Simulation summary

With r2SCAN on HSE06 geometries, we obtain for a defect pair of La at the Hf position and C at the O position in baddeleyite-type hafnium dioxide (charge -2, spin 1/2, on the O site with 4 Hf at a mean 2.20 Å, about C1 symmetry, nucleus: O with 2 Hf at 1.97 to 2.05 Å and 1 La at 2.27 Å, 4.43 Å from the atom with the most spin) (remark: in a test radical the isotropic part was over 25% off the all-electron value) an isotropic ¹⁷O HFCC of -11.3 MHz and a uniaxial hyperfine constant b of the oxygen-17 nucleus (A∥ = a + 2b) of -2.39 MHz.